Within LAK ΔSCF on r2SCAN geometries, a Ti atom (bonded to 6 N at 1.87 to 2.42 Å and 1 O at 2.10 Å; bonded to the added N; 0.3 Å outside the electrode's outer plane) at interstitial N (1.7 Å into the monoclinic HfO2(010) from the electrode's outer plane) in a stack of TiN(001)/m-HfO2(010)/TiN(001) stack with 3.7 extra O atoms per nm² (remark: atoms' shifts narrowly missed their lab check; one small model of the interface; includes a wider rearrangement of the stack) is found to have a ΔEB(Ti 2p) relative to the same atom in the defect-free system of 0.12 eV.
The oxygen vacancy in rutile (O2Ti) (charge +2, atom: Ti with 5 O at 1.78 to 1.93 Å, 2.3 Å from the defect) was studied in PBEsol ΔSCF on r2SCAN geometries (remark: such values missed their lab check, which had only other elements), where its Ti 2p binding energy shift with respect to the pristine bulk equals -0.28 eV.
Within LAK ΔSCF on r2SCAN geometries, a Ti atom (bonded to 1 O at 2.02 Å and 5 N at 2.03 to 2.22 Å; bonded to the added O; in the electrode's outer plane against the amorphous HfO2) at interstitial O (2.0 Å into the amorphous HfO2 from the electrode's outer plane) in a stack of a-HfO2/a-SiO2 between TiN(001) electrodes with 1.7 extra O atoms per nm² (remark: atoms' shifts narrowly missed their lab check; one small model of the interface; includes a wider rearrangement of the stack; atoms move off their sites) is found to have a ΔEB(Ti 2p) relative to the same atom in the defect-free system of 0.56 eV.
Within HSE06 ΔSCF on r2SCAN geometries, W on Ti's site in tetragonal SrTiO3 (space group I4/mcm) (charge +2, atom: Ti with 6 O at 1.93 to 1.98 Å, 5.5 Å from the defect) (remark: such values missed their lab check, which had only other elements) is found to have a Ti 2p binding energy shift with respect to the pristine bulk of 0.06 eV.